The (010) surface plane of ZnPtSr (Pnma, #62) (6.7 Å slab) was studied in SevenNet-l3i5 (machine-learned potential), where its surface energy σ equals 0.60 J/m^2.
The (110) surface plane of Ga2GeSe (I-42d, #122) (4.0 Å slab) was studied in PBEsol, where its surface energy σ equals 0.49 J/m^2.